First-principles data

| formula | system | theory | remark | result |
|---|---|---|---|---|
| interstitial O atom in the vicinity of the a-SiO2/a-InGaZnO4 interface | 1.2 Å into the amorphous InGaZnO4 from interface 1, bonded to 1 In + 1 O at charge +2, bonded to 2 Ga + 1 In at charge -2 | TASK | one site in one model; the defect moves or rebonds away from this site; the same calculation in HSE06 missed its lab check | effective correlation energy U for defect charge q = 0 0.68 eV |
| indium gallium oxide (amorphous, 2 In per 1 Ga) | O atom (bonded to 2 In and 1 Ga; 3.71 Å from the defect) at interstitial H (charge -1; as H on metal; nearest metals In at 1.9 Å, In at 1.9 Å, Ga at 2.3 Å, In at 3.2 Å and Ga at 3.3 Å) | LAK on r2SCAN geometries | such values missed their lab check; a learned potential made the glass; usually not the lowest form at this charge | electric quadrupole coupling constant C_Q of the O-17 nucleus 4.09 MHz |
| InP | Bi-for-In substitution (BiIn), net spin moment: 0 μB for charge +2, 1 μB for charge +1 | DD-r2SCAN | such values missed their lab check | E_rel (q = +2, from the q = +1 geometry) 0.19 eV; Huang–Rhys factor in charge state +2, starting from the geometry of charge state +1 7.4; effective phonon energy ħΩ in charge state +2, along the +2/+1 configuration coordinate 23 meV; E_rel (q = +1, from the q = +2 geometry) 0.21 eV; Huang–Rhys factor in charge state +1, starting from the geometry of charge state +2 8.1; effective phonon energy ħΩ in charge state +1, along the +2/+1 configuration coordinate 24 meV |
| monoclinic HfO2(010) between TiN(001) electrodes with 7.5 more O per nm² | N atom (bonded to 1 C at 1.42 Å and 4 Ti at 2.16 to 2.22 Å; bonded to the added C; in the electrode's outer plane) at C on O's site (1.0 Å outside the electrode's outer plane) in a stack | r2SCAN | one small model of the interface; includes a wider rearrangement of the stack; atoms move off their sites | ground-state QTAIM charge of N -1.55 e |
| the reaction AlH(CH3)2* → Al(CH3)2* + H* on Al-terminated RuAl(100) precovered with 1.9 dmbd per nm² | 1.61 nm² cell, dmbd: 2,3-dimethylbutadiene | r2SCAN+rVV10//rev-vdW-DF2 | the same calculation in rev-vdW-DF2 missed its lab check on clean surfaces' barriers; the program warned about an electronic state | reverse reaction barrier with respect to separately adsorbed products 1.17 eV |
| Mo_Ti at the coincidence-site interface between C54 TiSi2(001) and 3C-SiC(111) terminated by Si | solute on the Ti sublattice 0.8 Å from the interface plane, one solute atom per 0.59 nm² of interface, 3:7 surface-cell coincidence, in-plane rotation of 10.7°, in-plane strains of 1.6% and 1% in SiC, a the shortest and c the longest lattice vector | r2SCAN | not checked against measurements; an idealized interface, with no sites tried inside the SiC | E_seg relative to a substitutional site in bulk TiSi2 (negative if bound) 0.75 eV |
| gallium zinc oxide (amorphous, 5 Ga per 1 Zn) | Ga atom (with a share of the trapped electrons; neighbours O at 1.84, 1.92 and 1.95 Å; nearest metal Ga at 2.47 Å; 1.65 Å from the defect) at an O vacancy with one H 2.8 Å away (charge -1; as H on metal; the missing O was bonded to 3 Ga; the metals nearest to the vacant site are Ga at 1.5 Å, Ga at 1.6 Å, Ga at 2.3 Å, Ga at 2.9 Å and Ga at 3.1 Å) | LAK ΔSCF on r2SCAN geometries | not checked against measurements; a learned potential made the glass; metals trap two of the electrons; without the cell's charged background, about 0.2 eV higher per unit of positive charge | Ga 2p core-level binding energy shift relative to the Ga average in the defect-free film -0.90 eV |
| solid Li4Rb4(OtBu)8 | molecular crystal, space group P21, 2 formula units per primitive cell | r2SCAN+rVV10//rev-vdW-DF2 | the same calculation in rev-vdW-DF2 missed its lab check on differences between like compounds | E_sub (no ZPE or thermal corrections) 174.1 kJ/mol; heat of sublimation at 298 K (approximated as static energy − 2RT) 169.1 kJ/mol |
| crystalline InGaZnO4 (R3m) at a substitutional Sc doping level of 1.4×10²¹/cm³ (In-site fraction 11.1%) | ordered uncharged dopants in a crystal with separate gallium and zinc layers, r2SCAN-optimized lattice of the undoped material, spin-orbit effects ignored | r2SCAN | the same calculation in HSE06 missed its lab check | computed doping-induced band gap change between the host-like band edges 0.128 eV |
| Sn substituting for Ni at the Σ3 (111)[1-10] symmetric tilt grain boundary in CsCl-type NiAl | 1.76 solute atoms per nm² | RPBE | not checked against measurements | segregation energy at the most favorable site relative to the corresponding bulk NiAl site, negative if segregating -1.23 eV |
| bare Si(111)-2×2 with adatoms | band of the bend of SiH bonded to two Cl and Si (the lower in wavenumber of 2 such; one mode per cell) at the reacting site after the step SiH2Cl2(g) → SiHCl2* + H* (at an adatom and the nearest rest atom (bare Si and bare Si)), A_cell = 1.5 nm² | PBEsol | the product may have lower forms | harm. freq. 693 1/cm |
| interstitial O near the interface of amorphous HfO2 on amorphous InGaZnO4 | 0.8 Å into the amorphous HfO2 from interface 2, bonded to 1 Hf + 1 In + 1 O at charge 0, bonded to 3 Hf + 1 In at charge -2, Fermi level at the VBM of amorphous InGaZnO4, against O2 molecules | HISS | one site in one model; not converged with the cell's size; not checked against measurements | defect formation energy E_f for q = -2 6.11 eV |